At the r²SCAN+rVV10 level, trigonal Hf₂Se₈VZr (space group P3̄m1) shows a net magnetic moment μ of 0.09 Bohr magnetons per atom.

At the LDA level, rhombohedral Fe₄Mn (space group R3̄m) (at p = 4.5 GPa) shows a net magnetic moment μ of 0.00 Bohr magnetons per atom.

According to rSCAN, CrFePtNi (space group Pmm2) has a net magnetic moment μ of 0.01 Bohr magnetons per atom.

According to PBEsol, tetragonal La₂NiO₆Ti (space group P4/mmm) (at p = 6 GPa) has a net magnetic moment μ of 0.03 Bohr magnetons per atom.

According to r2SCAN, trigonal Cr₂N (dichromium nitride) (space group P3̄1m) (in the unit cell of Ta₂N) has a net magnetic moment μ of 1.34 Bohr magnetons per atom.

According to LDA, Pb2SbVO6 (space group Amm2) (remark: doubtful: the run may have ended in a false, metastable or unconverged electronic or spin state) has a net magnetic moment μ of 0.15 Bohr magnetons per atom.

According to PBEsol, monoclinic AlFeMnSb (space group P2₁) has a net magnetic moment μ of 0.91 Bohr magnetons per atom.

According to WC, orthorhombic FeH₂MnO₄ (space group Pmc2₁) (at p = 2 GPa) has a net magnetic moment μ of 0.12 Bohr magnetons per atom.